First-principles data

[DFT-LDA] Co₂Pd [P3̄m1], (112̄0)-oriented surface, 5.1 Å thick film: work function = 4.9 eV
[r2SCAN meta-GGA] CuAl2-type Zr₂Rh, (101)-oriented surface, 4.2 Å thick film: work function = 3.6 eV